DFT results

gas-phase reaction RuCpEt(CO)2 + H2O → RuEt(OH)(CO)2 + CpH by r2SCAN-D4//PBE0-D3(BJ) (remark: not checked against measurements; the saddle lies below the separated products; the barrier from the reactants' complex may be much higher) => one-step enthalpic barrier at 298 K, measured from the isolated reactants 104.6 kJ/mol